Calculated properties

formula	space group	case	observed	functional	remark	calculated band-gap energy [eV]
orthorhombic tridymite (SiO₂)	C222₁, #20	(001) plane strained biaxially by +1%	unstrained SiO2 (phase not stated): band gap 9.0 eV (indirect)	HSE06@PBE	-	7.2
Ge₃C₅	Cm, #8	-	-	PBEsol	doubtful: the gap is so narrow that the bands may be crossed or inverted	0.1